DFT results

BaHfPt<sub>2</sub>Bi<sub>2</sub> (space group R3m, No. 160)
functional: PET-MAD-S 1.6 (machine-learned potential)
cell volume per atom: 27.8 Å^3/atom

Ba<sub>2</sub>SrZr<sub>2</sub>SnO<sub>9</sub> (space group Cmmm, No. 65), F<sub>O</sub> defect (site 2 of 4), 1 in 18
functional: PBE
a-axis lattice constant: 6.011 Å
b lattice parameter: 17.99 Å
c: 4.208 Å
mean dopant-site bond length (CN = 2): 2.335 Å
relative change in volume per atom: 3.176 %

SnGe(0001) surface (space group R-3m, No. 166), 21.2 Å film, hydrogen-capped
functional: PBEsol
slab thickness between the outermost non-H nuclei: 18.23 Å
shortest distance between non-H atoms: 2.456 Å

beta-Si3N4 (space group P63/m), neutral Si vacancy, 28-atom cell, Si-rich
functional: PBEsol
formation energy E<sub>f</sub>: 11.92 eV